Calculated properties

We ran EAM (force field) on Co2Pt2NiAl (C2/m) (+1.5% uniaxial strain along [001]) and found that its strain energy per atom is 1.351 meV per atom and its stress along the uniaxial loading direction (positive for tension) is 2.218 GPa.

We ran MACE-MPA-0 (machine-learned potential) on SmYCo (Immm, orthorhombic) ((100) biaxial strain, ε = +0.5%) and found that its strain energy per atom is 0.272 meV per atom and its avg. in-plane stress (+ = tension) is 0.347 GPa.

We ran MACE-MPA-0 (machine-learned potential) on LaCr2Si2 (I4/mmm, tetragonal) (under uniaxial strain of -0.8% in the [110] direction) and found that its strain energy per atom is 0.353 meV per atom and its stress along the uniaxial loading direction (positive for tension) is -0.791 GPa.

We ran PET-OMat-S (machine-learned potential) on Pd5Ag (C2/m, monoclinic) ((001) biaxial strain, ε = -2%) and found that its strain energy per atom is 10.97 meV per atom and its avg. in-plane stress (+ = tension) is -5.681 GPa.

We ran PBEsol on BaCu2P2 (P4/nmm, tetragonal) ((001) biaxial strain, ε = -1.5%) (remark: doubtful) and found that its strain energy per atom is 3.743 meV per atom.

We ran CHGNet 0.3.0 (machine-learned potential) on V2MoO6 (P-31m, trigonal) ((0001) biaxial strain, ε_∥ = +3.6%, ε_⊥ = 0) and found that its strain energy per atom is 20.83 meV per atom and its avg. in-plane stress (+ = tension) is 13.76 GPa.

When Ti5MoCo4 (P4/mmm, tetragonal) ((001) biaxial strain, ε = +2.25%) is calculated with EAM (force field), the strain energy per atom is 4.478 meV per atom and the avg. in-plane stress (+ = tension) is 2.317 GPa.

We ran rVV10 on C8H10 (Pbca, orthorhombic) ((100) biaxial strain, ε = -1.5%) and found that its strain energy per atom is 0.156 meV per atom and its avg. in-plane stress (+ = tension) is -0.198 GPa.

When YSc2Pd3 (P4/mmm, tetragonal) ((001) biaxial strain, ε = +0.8%) is calculated with r2SCAN (remark: doubtful), the strain energy per atom is 1.364 meV per atom.

When Mn2AlB2 MAB phase (Cmmm) (-1.2% biaxial strain in the (100) plane) is calculated with SevenNet-0 (machine-learned potential), the strain energy per atom is 1.662 meV per atom and the avg. in-plane stress (+ = tension) is -2.489 GPa.

When SiO2 (P212121, orthorhombic) ((010) biaxial strain, ε_∥ = +2%, ε_⊥ = 0) is calculated with BKS (force field), the strain energy per atom is 1.672 meV per atom and the avg. in-plane stress (+ = tension) is 0.939 GPa.

When Mn2CoInN (P4/mmm) (-2% biaxial strain in the (001) plane) is calculated with PET-OMat-S (machine-learned potential), the strain energy per atom is 8.405 meV per atom and the avg. in-plane stress (+ = tension) is -6.842 GPa.

We ran PET-MAD-S 1.6 (machine-learned potential) on SrFeN2 (Cmce, orthorhombic) ((100) biaxial strain, ε = +1.5%) and found that its strain energy per atom is 4.498 meV per atom and its avg. in-plane stress (+ = tension) is 3.322 GPa.

We ran PET-OMAD-S (machine-learned potential) on CdZn2BiSb (P-3m1, trigonal) ((0001) biaxial strain, ε = -1.5%) and found that its strain energy per atom is 2.424 meV per atom and its avg. in-plane stress (+ = tension) is -1.015 GPa.

We ran PBEsol on RuAsSe (P21, monoclinic) ((001) biaxial strain, ε_∥ = +3%, ε_⊥ = 0) and found that its strain energy per atom is 34.66 meV per atom and its avg. in-plane stress (+ = tension) is 10.00 GPa.

We ran HSE06 on Ga4As3Bi (P-43m, cubic) (+3% shear, axes [001] and [110]) (remark: doubtful: the result may have an error that comes from the set-up or the analysis) and found that its strain energy per atom is 4.180 meV per atom and its stress in shear is 1.668 GPa.